Ru (0001)/Y2SiO5 (001) / r2SCAN+rVV10 / separation between the metal and substrate slabs 1.62 Å
W (110)/LaAlO3 (10−10) / r2SCAN+rVV10 / separation between the metal and substrate slabs 1.49 Å
TiAl (101)/corundum-structured Al2O3 (01−12) / r2SCAN+rVV10 / separation between the metal and substrate slabs 1.82 Å
Ti (0001)/LaScO3 (100) / r2SCAN+rVV10 / separation between the metal and substrate slabs 1.23 Å
V (110)/rutile-structured TiO2 (101) / r2SCAN+rVV10 / separation between the metal and substrate slabs 1.33 Å
Ni (001)/corundum-structured In2O3 (01−12) / r2SCAN+rVV10 / separation between the metal and substrate slabs 1.64 Å
Pt (001)/BaO (001) / r2SCAN+rVV10 / separation between the metal and substrate slabs 2.54 Å
Mo (110)/LaPO4 (010) / r2SCAN+rVV10 / separation between the metal and substrate slabs 1.85 Å